Simulation summary

La2W3O12 in C2/c, #15 was studied in DFT-HSE06, where its median optical transition energy equals 9.695 eV.
AlGaO3 in P61 was studied in HSEsol, where its median optical transition energy equals 13.06 eV.
kononovite (NaMgSO4F) was studied in N12, where its median optical transition energy equals 13.23 eV.
Within HSE06+D3(BJ), orthorhombic HgO is found to have a median optical transition energy of 6.901 eV.
Within DFT-PBEsol, wurtz-stannite Ag2HgGeS4 in Pmn2_1, #31 is found to have a median optical transition energy of 3.949 eV.
Within DSH, Na2AlBS4 in C2 is found to have a median optical transition energy of 8.444 eV.
PbMgSnSe3 in C2, #5 was studied in HSE06+BSE, where its median optical transition energy equals 2.882 eV.
Li10CuAgO8 in C2/m, #12 was studied in DFT-r2SCAN, where its median optical transition energy equals 4.287 eV and its ΔE_mix vs. C2/m Li5CuO4 and C2/m Li5AgO4 equals 3.448 meV atom⁻¹.
Within HSEsol, BaSnS3 in Pnma, #62 is found to have a median optical transition energy of 6.109 eV.
Within DFT-PBEsol, Bi2OS2 in Cmc2_1, #36 is found to have a median optical transition energy of 3.517 eV.
NaCd2InS4 in I-42m, #121 was studied in DFT-PBEsol, where its median optical transition energy equals 5.511 eV.
A neutral O vacancy (next to 1 Ge, 1 Hf and 1 Sn) in HfSn2GeO8 in Immm (24-atom cell) was studied in DFT-r2SCAN, where its median optical transition energy equals 8.208 eV.